First-principles data

* zinc-blende cadmium sulfide (F4̄3m), titanium interstitial, in the growth regime where the defect forms most readily: r2SCAN with HSE06 band edges (remark: further charges may be stable) defect formation energy ΔHD,q (q = +2, EF = EV) -0.62 eV